Calculated properties

PBEsol predicts that Fe2Pt3Ni3 in P4mm (+1.5% biaxial strain in the (001) plane, other dimensions held) has a N(E) within ~0.2 eV of EF of 0.923 states/eV per atom, a spin polarisation in the vicinity of the Fermi level of -55.15 %, a maximum local spin moment of 3.076 Bohr magnetons, an energy relative to the unstrained structure of 8.761 meV per atom and a half-trace of the in-plane stress tensor (compression negative) of 7.370 GPa.

revPBE predicts that indium suboxide in No. 224 has a N(E) within ~0.2 eV of EF of 0.593 states/eV per atom.

RPBE predicts that MgAl in No. 166 has a N(E) within ~0.2 eV of EF of 0.406 states/eV per atom and a ⟨vF⟩ of 11.92 10⁵ m/s.

PW91 predicts that Co4HfZrSi4 in No. 65 (applied [010]–[100] shear of +5.4%) has a N(E) within ~0.2 eV of EF of 0.499 states/eV per atom.

r2SCAN gives WAl2 in No. 180 (in the WSi2 lattice) a N(E) within ~0.2 eV of EF of 0.563 states/eV per atom, an elastic constant C11 of 478.8 GPa, an elastic constant C12 of 206.4 GPa, an elastic constant C13 of 139.5 GPa, an elastic constant C33 of 578.4 GPa and an elastic constant C44 of -189.0 GPa.

PBE gives NbCSi in No. 43 (pressurized to 1.5 GPa) a N(E) within ~0.2 eV of EF of 0.447 states/eV per atom.

PBEsol gives SnGe3 in No. 115 (+2% biaxial strain in (110), no Poisson relaxation) a N(E) within ~0.2 eV of EF of 0.069 states/eV per atom, an energy relative to the unstrained structure of 7.983 meV per atom and a half-trace of the in-plane stress tensor (compression negative) of 2.482 GPa.

PBEsol predicts that TaWMoSi6 in No. 8 (applied [100]–[010] shear of +1.5%) has a N(E) within ~0.2 eV of EF of 0.253 states/eV per atom, an energy relative to the unstrained structure of 1.993 meV per atom and a shear stress of 3.094 GPa.

PBE+D3(BJ) gives a sheet of In2GaSe4 a N(E) within ~0.2 eV of EF of 0.420 states/eV per atom.

optB88-vdW gives TaWTe4 in P-6m2 a N(E) within ~0.2 eV of EF of 0.503 states/eV per atom.

r2SCAN gives BeHgF3 in Pm-3m a N(E) within ~0.2 eV of EF of 0.349 states/eV per atom.

PBE predicts that copper germanide in No. 187 (+1.5% (0001) biaxial strain) has a N(E) within ~0.2 eV of EF of 0.299 states/eV per atom, a ⟨vF⟩ of 9.692 10⁵ m/s and a half-trace of the in-plane stress tensor (compression negative) of 2.343 GPa.

PBE+rVV10L gives HfTa in No. 65 a N(E) within ~0.2 eV of EF of 1.668 states/eV per atom.

WC predicts that TiNiSi2 in P4/mmm has a N(E) within ~0.2 eV of EF of 0.478 states/eV per atom.

LDA gives 9R Li in R-3m (-1% uniaxial strain along [0001]) a N(E) within ~0.2 eV of EF of 0.501 states/eV per atom and a ⟨vF⟩ of 7.538 10⁵ m/s.

PBEsol predicts that TiNb3Al2C2 in No. 156 (+2.4% biaxial strain in (0001), no Poisson relaxation) has a N(E) within ~0.2 eV of EF of 0.429 states/eV per atom and a half-trace of the in-plane stress tensor (compression negative) of 8.994 GPa.

PBE+D3(BJ) gives AuBiAsBr in No. 160 (-0.8% [1-100] uniaxial strain) a N(E) within ~0.2 eV of EF of 0.141 states/eV per atom, an energy relative to the unstrained structure of 0.257 meV per atom and a uniaxial normal stress (compression negative) of -0.312 GPa.

PBEsol predicts that Ti5Al2C3 MAX phase has a N(E) within ~0.2 eV of EF of 0.301 states/eV per atom.

PBEsol predicts that ZrNbGe4 in No. 22 has a N(E) within ~0.2 eV of EF of 0.314 states/eV per atom.

PW91 gives HgZn4As3 in No. 123 a N(E) within ~0.2 eV of EF of 0.292 states/eV per atom.

LDA gives double hexagonal close-packed magnesium (initial structure: P63/mmc) (remark: doubtful) a N(E) within ~0.2 eV of EF of 0.470 states/eV per atom and a ⟨vF⟩ of 8.980 10⁵ m/s.

LDA gives InBNP in No. 156 a N(E) within ~0.2 eV of EF of 0.205 states/eV per atom and a ⟨vF⟩ of 10.29 10⁵ m/s.

PBE gives La2FeAlO6 in No. 123 a N(E) within ~0.2 eV of EF of 0.261 states/eV per atom and a spin polarisation in the vicinity of the Fermi level of -58.63 %.

RPBE gives Li2Co3Ni3C2 in No. 115 a N(E) within ~0.2 eV of EF of 0.722 states/eV per atom, a spin polarisation in the vicinity of the Fermi level of -50.50 % and a maximum local spin moment of 0.525 Bohr magnetons.